Relaxed structures from a DFT study of the gas-phase protolysis YCl3 + (CH3)3CNH2 → Y((CH3)3CNH)Cl2 + HCl

They can include metastable forms and fragments. Learned potentials proposed many of the starting structures.

A free molecule (4 C, 2 Cl, 10 H, 1 N and 1 Y atoms, singlet), relaxed in ωB97X-D3(BJ):
18
pbc="F F F"
Y -1.738 0.236 -1.82
C -0.123 -0.467 1.746
H -1.184 -0.215 1.898
H 0.49 0.138 2.434
H 0.013 -1.527 2.011
C 0.274 -0.244 0.278
C 1.76 -0.57 0.073
H 2.054 -0.389 -0.973
H 1.944 -1.633 0.295
H 2.406 0.032 0.734
C 0.047 1.246 -0.071
H -0.991 1.584 0.138
H 0.677 1.903 0.544
H 0.343 1.478 -1.119
N -0.562 -1.048 -0.625
H -0.379 -2.034 -0.5
Cl -1.215 0.383 -4.231
Cl -3.818 1.125 -0.813

The reactants' complex (4 C, 3 Cl, 11 H, 1 N and 1 Y atoms, singlet), relaxed in ωB97X-D3(BJ):
20
pbc="F F F"
Y -1.307 -1.585 1.807
Cl -1.205 0.22 3.486
Cl -0.004 -3.62 2.274
Cl -3.371 -1.865 0.49
C 1.338 0.824 0.602
H 2.276 0.249 0.537
H 0.939 0.734 1.625
H 1.58 1.884 0.433
C 0.325 0.344 -0.438
C 0.898 0.462 -1.853
H 0.173 0.108 -2.604
H 1.139 1.511 -2.085
H 1.822 -0.129 -1.955
C -0.994 1.113 -0.319
H -1.764 0.695 -0.986
H -0.844 2.169 -0.588
H -1.38 1.101 0.714
N 0.024 -1.093 -0.136
H 0.886 -1.635 -0.108
H -0.53 -1.488 -0.897
